Relaxed structures from a DFT study of MgCp2 adsorbed on hydroxylated wurtzite ZnO(10-10), with 3.0 terminal OH, 3.0 bridging OH and 3.0 H2O per nm²

They can include metastable forms and reference structures, such as a clean host or a free molecule. Learned potentials proposed many of the starting structures, and made any amorphous part.

A slab (C10H42MgO80Zn64), relaxed in r2SCAN+rVV10 with the first 88 atoms held:
197
Lattice="12.9027 0 0 0 10.3924 0 0 0 35" pbc="T T F"
H 1.854 4.167 5.003
H 8.318 4.17 5.008
H 1.847 9.373 5
H 8.319 9.37 5.009
H 6.069 4.037 5.57
H 12.515 4.037 5.569
H 6.075 9.238 5.571
H 12.517 9.236 5.568
O 1.286 4.003 5.761
O 5.088 4.026 5.765
O 7.744 4.007 5.762
O 11.533 4.026 5.764
O 1.282 9.206 5.76
O 5.092 9.226 5.764
O 7.747 9.205 5.763
O 11.533 9.224 5.76
H 4.942 3.122 6.176
H 11.389 3.121 6.174
H 4.946 8.321 6.171
H 11.388 8.32 6.169
H 1.544 2.453 6.562
H 7.999 2.456 6.565
H 1.546 7.647 6.561
H 8.002 7.651 6.565
O 4.84 1.925 7.349
O 11.291 1.925 7.347
Zn 1.596 5.087 7.326
Zn 8.048 5.091 7.327
O 4.841 7.121 7.347
O 11.292 7.121 7.347
Zn 1.595 10.286 7.326
Zn 8.048 10.287 7.33
Zn 4.858 0.016 7.388
Zn 11.307 0.016 7.384
O 1.598 1.899 7.387
O 8.049 1.902 7.389
Zn 4.857 5.213 7.388
Zn 11.308 5.212 7.388
O 1.599 7.095 7.386
O 8.051 7.097 7.39
Zn 3.285 2.573 8.286
Zn 6.37 2.577 8.334
Zn 9.738 2.574 8.288
Zn 12.822 2.575 8.333
O 3.223 4.545 8.29
O 9.675 4.546 8.292
Zn 3.287 7.769 8.285
Zn 6.372 7.772 8.333
Zn 9.739 7.77 8.288
Zn 12.823 7.772 8.332
O 3.223 9.742 8.289
O 9.676 9.742 8.292
O 0.008 4.541 8.365
O 6.46 4.542 8.366
O 0.007 9.737 8.365
O 6.46 9.737 8.367
O 3.217 1.942 10.145
O 9.669 1.943 10.146
O 3.217 7.139 10.144
O 9.669 7.139 10.147
O 0 1.941 10.18
O 6.451 1.942 10.181
Zn 0.002 5.164 10.217
Zn 3.221 5.161 10.169
Zn 6.453 5.164 10.218
Zn 9.673 5.161 10.171
O 0 7.138 10.18
O 6.451 7.138 10.181
Zn 0.001 10.359 10.217
Zn 3.221 10.357 10.169
Zn 6.452 10.36 10.218
Zn 9.673 10.357 10.171
Zn 1.617 2.58 11.08
Zn 4.825 2.575 11.082
Zn 8.068 2.58 11.08
Zn 11.278 2.576 11.082
O 1.624 4.546 11.136
O 4.824 4.545 11.131
O 8.075 4.546 11.136
O 11.277 4.545 11.132
Zn 1.617 7.777 11.079
Zn 4.826 7.771 11.081
Zn 8.068 7.777 11.08
Zn 11.279 7.772 11.082
O 1.623 9.742 11.136
O 4.824 9.74 11.131
O 8.075 9.743 11.136
O 11.276 9.74 11.132
O 4.832 1.958 12.949
O 1.591 7.157 12.949
O 1.593 1.965 12.957
O 8.066 1.963 12.955
O 11.29 1.964 12.973
Zn 1.603 5.189 12.989
Zn 4.833 5.185 12.981
Zn 8.074 5.189 12.991
Zn 11.293 5.179 12.987
O 4.836 7.156 12.951
O 8.059 7.159 12.951
O 11.296 7.154 12.954
Zn 1.6 10.389 12.984
Zn 4.838 10.381 12.98
Zn 8.064 10.388 12.989
Zn 11.288 10.383 12.987
Zn -0.001 2.582 13.932
Zn 3.215 2.588 13.879
Zn 6.448 2.59 13.881
Zn 9.668 2.57 13.919
O 9.681 4.542 13.909
O 0.002 4.559 13.937
O 3.216 4.558 13.904
O 6.453 4.563 13.902
Zn 3.211 7.776 13.869
Zn 6.449 7.774 13.898
Zn 9.675 7.793 13.869
Zn 12.898 7.771 13.92
O 3.215 9.749 13.891
O 6.452 9.75 13.91
O 9.673 9.769 13.928
O 12.901 9.752 13.93
O 3.222 1.956 15.727
O 6.44 1.959 15.738
O 3.2 7.163 15.717
O 9.687 7.163 15.708
Zn 3.282 10.386 15.726
Zn 6.391 0 15.761
O 0.009 1.962 15.815
O 9.643 1.955 15.799
Zn 3.295 5.198 15.753
Zn 6.371 5.189 15.764
Zn 9.773 5.199 15.751
Zn 12.844 5.186 15.8
O 6.43 7.162 15.77
O 12.9 7.162 15.798
Zn 9.727 10.378 15.791
Zn 12.844 10.383 15.783
O 8.073 4.562 16.63
Zn 4.835 2.634 16.668
Zn 11.272 2.631 16.724
O 1.623 4.508 16.708
O 4.831 4.536 16.709
O 11.294 4.53 16.741
Zn 8.069 7.646 16.728
Zn 4.811 7.833 16.683
Zn 11.273 7.824 16.715
O 1.621 9.709 16.698
O 4.828 9.749 16.71
O 8.044 9.675 16.664
O 11.289 9.743 16.746
Zn 1.641 2.503 16.786
Zn 8.036 2.55 16.755
Zn 1.62 7.7 16.773
H 1.678 5.07 17.529
H 8.105 5.058 17.491
H 1.702 10.26 17.521
H 8.013 9.942 17.614
H 4.806 0.403 17.773
H 11.284 0.441 17.843
H 11.2 5.75 17.941
H 4.747 5.776 17.945
O 4.707 1.312 18.283
O 2.085 1.413 18.319
O 11.304 1.356 18.312
O 1.935 6.609 18.324
O 8.412 6.595 18.299
O 4.578 6.689 18.305
O 11.026 6.654 18.327
H 3.716 1.375 18.491
O 7.617 2.081 18.535
H 10.025 6.644 18.481
H 3.599 6.677 18.519
H 10.59 1.343 18.968
H 8.277 1.54 19
H 9.383 9.039 19.011
H 1.587 1.579 19.125
H 1.391 6.762 19.102
H 7.982 6.887 19.11
H 6.69 8.676 19.111
H 3.734 3.999 19.188
H 6.189 5.033 19.589
C 8.672 9.592 19.613
C 7.28 9.389 19.676
Mg 6.077 1.952 19.767
C 4.415 3.74 19.989
C 5.704 4.284 20.198
C 9.017 0.187 20.57
C 6.758 10.244 20.681
H 10.021 0.487 20.847
C 4.163 2.804 21.022
H 5.756 10.184 21.093
C 7.844 0.57 21.242
H 3.259 2.226 21.155
C 6.244 3.694 21.365
H 7.209 3.915 21.796
C 5.289 2.783 21.875
H 7.791 1.251 22.078
H 5.397 2.18 22.766
